Computed values

Q: What does DFT-r2SCAN give for hexagonal BaAg₅ (P6/mmm)?
A: The density ρ is 8.26 g/cm^3, the crystal binding energy relative to isolated atoms is 2.89 eV per atom and the density of states at the Fermi energy is 0.558 per eV per atom.

Task: estimate the DFT-r2SCAN result for monoclinic Nb₂₄C₁₉O (P2) (without spin polarization).
Answer: density ρ 7.66 g/cm^3, crystal binding energy relative to isolated atoms 7.61 eV per atom and density of states at the Fermi energy 0.397 per eV per atom

Task: estimate the DFT-r2SCAN result for triclinic AuAl₇W₁₂O₄₈ (P1).
Answer: density ρ 5.34 g/cm^3, decomposition energy (negative if stable) 42 meV per atom and crystal binding energy relative to isolated atoms 6.28 eV per atom

Task: estimate the DFT-r2SCAN result for rhombohedral Lu₈Zr₇N₆ (R3̄m).
Answer: density ρ 9.17 g/cm^3, decomposition energy (negative if stable) 47 meV per atom, crystal binding energy relative to isolated atoms 6.05 eV per atom and density of states at the Fermi energy 0.33 per eV per atom

Task: estimate the DFT-r2SCAN result for tetragonal YPd₅Hg₄ (I4/mmm).
Answer: density ρ 12.32 g/cm^3, crystal binding energy relative to isolated atoms 3.05 eV per atom and density of states at the Fermi energy 0.43 per eV per atom

Task: estimate the DFT-r2SCAN result for monoclinic Ba₂BiInO₆ (C2/m).
Answer: density ρ 7.61 g/cm^3, decomposition energy (negative if stable) -34 meV per atom and crystal binding energy relative to isolated atoms 4.72 eV per atom

Q: What does DFT-r2SCAN give for monoclinic LuZrCo₂Si₂ (P2₁/m)?
A: The density ρ is 7.96 g/cm^3, the decomposition energy (negative if stable) is -5 meV per atom, the crystal binding energy relative to isolated atoms is 5.57 eV per atom and the density of states at the Fermi energy is 0.23 per eV per atom.

Q: What does r2SCAN+rVV10 give for orthorhombic lead(II) oxide (PbO) (Pnma)?
A: The density ρ is 9.87 g/cm^3, the decomposition energy (negative if stable) is 35 meV per atom and the crystal binding energy relative to isolated atoms is 4.21 eV per atom.
As measured, PbO (phase not stated) has a density of 9.53 g/cm³ (specific gravity; yellow lead oxide, sold as litharge) and a cohesive energy of 662 kJ/mol (heats of formation).

Task: estimate the DFT-r2SCAN result for rhombohedral KNa₃GeNb₂TeO₁₂ (R3).
Answer: density ρ 4.95 g/cm^3, decomposition energy (negative if stable) 48 meV per atom and crystal binding energy relative to isolated atoms 5.03 eV per atom

Task: estimate the r2SCAN+rVV10 result for triclinic YAg₅Te₄ (P1̄).
Answer: density ρ 7.22 g/cm^3 and crystal binding energy relative to isolated atoms 3.46 eV per atom

Task: estimate the DFT-r2SCAN result for orthorhombic WMoB (Fmmm).
Answer: density ρ 13.18 g/cm^3, decomposition energy (negative if stable) 49 meV per atom, crystal binding energy relative to isolated atoms 6.90 eV per atom and density of states at the Fermi energy 0.61 per eV per atom

Q: What does r2SCAN+rVV10 give for SrCa2GeI2 (C2/m)?
A: The density ρ is 3.93 g/cm^3, the decomposition energy (negative if stable) is 35 meV per atom and the crystal binding energy relative to isolated atoms is 3.53 eV per atom.

Task: estimate the DFT-r2SCAN result for cubic MoTc₂Al (Fm3̄m).
Answer: density ρ 9.14 g/cm^3, decomposition energy (negative if stable) 49 meV per atom, crystal binding energy relative to isolated atoms 5.73 eV per atom and density of states at the Fermi energy 0.74 per eV per atom

Task: estimate the DFT-r2SCAN result for monoclinic La₃ScNi₄ (Pm).
Answer: density ρ 6.94 g/cm^3, crystal binding energy relative to isolated atoms 4.59 eV per atom and density of states at the Fermi energy 0.688 per eV per atom

Q: What does DFT-r2SCAN give for orthorhombic Zr₂ON₂ (Pbca)?
A: The density ρ is 5.76 g/cm^3 and the crystal binding energy relative to isolated atoms is 7.17 eV per atom.

Task: estimate the DFT-r2SCAN result for tetragonal ordered TlIn₀.₅Al₀.₅P₂ (I4̄).
Answer: density ρ 5.58 g/cm^3, decomposition energy (negative if stable) 106 meV per atom and crystal binding energy relative to isolated atoms 3.16 eV per atom

Q: What does r2SCAN+D4 give for rhombohedral Ge₃AsTe₄ (R3̄m)?
A: The density ρ is 5.89 g/cm^3, the decomposition energy (negative if stable) is 84 meV per atom and the density of states at the Fermi energy is 0.32 per eV per atom.

Task: estimate the r2SCAN+rVV10 result for orthorhombic CsPt₆Te₂ (Fmmm).
Answer: density ρ 12.71 g/cm^3, decomposition energy (negative if stable) 89 meV per atom, crystal binding energy relative to isolated atoms 5.00 eV per atom and density of states at the Fermi energy 0.41 per eV per atom

Task: estimate the DFT-r2SCAN result for tetragonal RbMo₂₆Bi₄ (P4/mmm).
Answer: density ρ 9.74 g/cm^3, decomposition energy (negative if stable) 76 meV per atom, crystal binding energy relative to isolated atoms 5.00 eV per atom and density of states at the Fermi energy 0.56 per eV per atom

Q: What does DFT-r2SCAN give for Ba5Sn2O9 (C2)?
A: The density ρ is 6.47 g/cm^3, the decomposition energy (negative if stable) is 0 meV per atom and the crystal binding energy relative to isolated atoms is 5.27 eV per atom.

Q: What does DFT-HSE06 give for triclinic La₁₂Cu₁₁CoO₃₆ (P1̄)?
A: The density ρ is 7.25 g/cm^3 and the decomposition energy (negative if stable) is 65 meV per atom.

Task: estimate the DFT-r2SCAN result for Cu3Cd2Zn2Al3Te8Se2 (C2).
Answer: density ρ 5.38 g/cm^3, decomposition energy (negative if stable) 31 meV per atom and crystal binding energy relative to isolated atoms 3.05 eV per atom

Task: estimate the DFT-r2SCAN result for hexagonal BaGd₃YSi₃O₁₃ (P6₃).
Answer: density ρ 5.97 g/cm^3, decomposition energy (negative if stable) 8 meV per atom and crystal binding energy relative to isolated atoms 6.80 eV per atom

Task: estimate the DFT-r2SCAN result for CsSc2PaS4 (R-3m).
Answer: density ρ 5.45 g/cm^3, decomposition energy (negative if stable) 20 meV per atom, crystal binding energy relative to isolated atoms 5.29 eV per atom and density of states at the Fermi energy 0.39 per eV per atom

Task: estimate the DFT-r2SCAN result for tetragonal lutetium pyrosilicate (Lu₂Si₂O₇) (P4₃2₁2).
Answer: density ρ 6.70 g/cm^3, decomposition energy (negative if stable) 9 meV per atom and crystal binding energy relative to isolated atoms 6.92 eV per atom
Experiment gives Lu2Si2O7 (thortveitite type, monoclinic, C2/m) a density of 6.23 g/cm³.

Task: estimate the r2SCAN+U+rVV10 result for triclinic Ti₇F₂₇ (P1).
Answer: density ρ 2.71 g/cm^3

Task: estimate the DFT-r2SCAN result for rhombohedral LaNdO₃ (R3c).
Answer: density ρ 6.42 g/cm^3 and decomposition energy (negative if stable) 47 meV per atom

Q: What does r2SCAN+rVV10 give for triclinic rhenium ditelluride (ReTe₂) (P1̄)?
A: The density ρ is 9.36 g/cm^3, the decomposition energy (negative if stable) is 64 meV per atom and the crystal binding energy relative to isolated atoms is 4.35 eV per atom.
When ReTe2 (orthorhombic, Pbca) is measured, the density is 9.712 g/cm³ (X-ray density).

Q: What does r2SCAN+U give for orthorhombic InVO₃ (Pnma)?
A: The density ρ is 6.54 g/cm^3 and the decomposition energy (negative if stable) is 56 meV per atom.

Q: What does DFT-r2SCAN give for Si33C31 (Pm)?
A: The density ρ is 3.18 g/cm^3, the decomposition energy (negative if stable) is 64 meV per atom and the crystal binding energy relative to isolated atoms is 6.32 eV per atom.

Q: What does DFT-r2SCAN give for monoclinic SrLaMgTaO₆ (Pc)?
A: The density ρ is 6.90 g/cm^3, the decomposition energy (negative if stable) is -10 meV per atom and the crystal binding energy relative to isolated atoms is 6.65 eV per atom.

Task: estimate the DFT-r2SCAN result for trigonal Rb₃Sc₈S₁₂ (P3̄m1).
Answer: density ρ 3.18 g/cm^3, decomposition energy (negative if stable) 14 meV per atom, crystal binding energy relative to isolated atoms 5.12 eV per atom and density of states at the Fermi energy 0.30 per eV per atom